Calculated properties

crystal, symmetry, system, functional, result
NaCrSeS, R3m, T/K = 300, r2SCAN meta-GGA, phonon frequency at 50% of cumulative κ_lat (grain size 100 nm) 97 1/cm; phonon frequency at 90% of cumulative κ_lat (grain size 100 nm) 181 1/cm
CaGeIrO6, P-31c, at 600 K, r2SCAN meta-GGA, median mean free path of heat-carrying phonons 16 nm; κ-weighted median phonon speed 2.8 km s⁻¹; median lifetime of the phonons responsible for heat conduction 6.2 ps